a single Co adatom on Cu(111) with Ga in a quarter of its top layer; DFT-PBEsol (remark: not checked against measurements; the added element's arrangement is assumed); hopping diffusion barrier in the easiest direction 0.055 eV